Calculated properties

Compound  Theory  Result
O hopping along Si⁰-Si¹⁺-O at a Si(110)/SiO2 interface, model G (entry 50: Si-Si 2.38 Å, Si-O-Si 150°) at +1.0% strain  HSE06 (CP2K, on relaxed structures)  defect formation energy relative to the atom in c-Si -0.9 eV
Be migration along the O–Si⁴⁺–O path in a-SiO2 (model A, around site 80, Si–O–Si angles 138° and 171°)  r2SCAN (VASP, relaxed, arrangements: 3)  defect formation energy relative to the atom in c-Si 0.19 eV
As migration along Se–O–Si⁴⁺ (Se on a Si³⁺ site) at the Si(110)/SiO2 interface (model A, across bridge 6, Si–O–Si angle 131°)  HSE06  defect formation energy relative to the atom in c-Si 0.85 eV; energy difference for the hop (final minus initial) -1.22 eV; diffusion barrier 0 eV
silicon diffusion via Si⁰-Si²⁺-O at the +1.4% strained SiO2/Si(001) interface (model B, entry 46, Si-Si bond length 2.34 Å, Si-O-Si bond angle 150°)  HSE06 (CP2K, on relaxed structures)  defect formation energy relative to the atom in c-Si 4.47 eV
diffusion of gallium via Si⁰–Si²⁺–O in Si(001)/SiO2 interface model B (entry 34, d(Si–Si) = 2.34 Å, ∠Si–O–Si = 145°)  HSE06  defect formation energy relative to the atom in c-Si 2.43 eV; energy difference for the hop (final minus initial) -0.02 eV; diffusion barrier 0.72 eV
C migration along the Si⁰-Si³⁺-O path at the Si(110)/SiO2 interface (model G, entry 17, Si-Si bond length 2.33 Å, Si-O-Si angle 136°)  HSE06 (VASP, on relaxed structures, repeats: 2x1x1)  defect formation energy relative to the atom in c-Si 0.6 eV
As hopping along Si⁰-Sn(for Si²⁺)-O at a Si(001)/SiO2 interface, model A (entry 32: Si-Si 2.36 Å, Si-O-Si 142°)  HSE06 (CP2K, on relaxed structures, mesh: 1, relaxer: hse06)  defect formation energy relative to the atom in c-Si 0.23 eV
Ge migration along the Si⁰–Si²⁺–O path at the Si(001)/SiO2 interface (model A, entry 38, Si–Si distance 2.34 Å, Si–O–Si angle 143°)  HSE06 (CP2K, on relaxed structures, arrangements: 3)  defect formation energy relative to the atom in c-Si 4.89 eV